With GW (G₀W₀@r2SCAN), we obtain for SnC2N2Se2 (P-1, #2) (at 3 GPa) a computed band gap of 3.24 eV.